First-principles data

When the reaction O-SiCl3* + N2H4 → O-SiCl2(NHNH2)* + HCl (co-reactant's ligand exchange; following O-H* + SiCl4 → O-SiCl3* + HCl; the grafted Si is bonded to one O of the surface) on α-cristobalite SiO2(101) with 4.9 single silanols per nm² (1.63 nm² cell) is calculated with rev-vdW-DF2//r2SCAN+rVV10 (remark: r2SCAN+rVV10 missed its lab check on barriers; a lower path may exist), the energy barrier relative to the adsorbed reactants is 0.69 eV, the relative energy of the TS (separated reactants = 0) is -0.28 eV, the reverse barrier from the adsorbed products is 0.14 eV and the overall Ea (max. rise from any state to a later state, incl. desorption) is 0.99 eV.